When V(O) in Lu4Ba3O9 in R32 (9d site (0.55, 0, 0)) is calculated with r2SCAN with HSE06 band edges (remark: further charges may be stable; The perfect crystal gains by a distortion that a defect or a carrier set off in another calculation, so it is probably unstable at 0 K, and these numbers are for the undistorted form; From another starting structure this defect rearranged the whole cell, so a lower form exists, its energies are upper limits, and its levels may be wrong), the PL band width W(300 K) for hole capture by the +1 state is 0.56 eV.
When V(O) in C7H10Al3FNO12P3 in P-1 (lattice site 2i, frac. coords [0.35, 1.0, 0.81]) is calculated with r2SCAN+rVV10 with HSE06 band edges (remark: further charges may be stable), the PL band width W(300 K) for hole capture by the 0 state is 0.89 eV.
We ran r2SCAN with HSE06 band edges on interstitial O in wolframite-type MgMoO4 in P2/c and found that its PL band width W(300 K) for electron capture by the +1 state is 0.75 eV.
When Sb(Sn) in SnMgAsP in I2_12_12_1 is calculated with r2SCAN+rVV10 with HSE06 band edges, the PL band width W(300 K) for hole capture by the 0 state is 0.26 eV.
When Cu(Si) in Cu2SiS3 in Cmc2_1 is calculated with DD-RSH-CAM, the PL band width W(300 K) for hole capture by the -3 state is 0.25 eV.
We ran r2SCAN with HSE06 band edges on V(Ba) in SrBaO2 in R-3m and found that its PL band width W(300 K) for electron capture by the -1 state is 0.52 eV.
When N(O) in scheelite-type hafnium germanate is calculated with HSE06 (remark: further charges may be stable), the PL band width W(300 K) for electron capture by the 0 state is 0.75 eV.
When Ru(Hf) in hafnium oxide (HfO2) in Pca2_1 is calculated with HSE06, the PL band width W(300 K) for electron capture by the 0 state is 0.67 eV.
We ran r2SCAN+rVV10 with HSE06 band edges on O on F's site in RhSF in P3m1 and found that its PL band width W(300 K) for electron capture by the 0 state is 0.29 eV.
When vanadium at the gallium position in AlGa7Sb8 in F-43m (24g site at (0.0, 0.25, 0.25)) is calculated with HSE06, the PL band width W(300 K) for hole capture by the -1 state is 0.19 eV.
When N on O's site in α-Al2O3 in R-3c is calculated with HSE06, the PL band width W(300 K) for electron capture by the 0 state is 0.89 eV.
We ran r2SCAN with HSE06 band edges on N(O) in scheelite-type lanthanum arsenate and found that its PL band width W(300 K) for electron capture by the 0 state is 0.70 eV.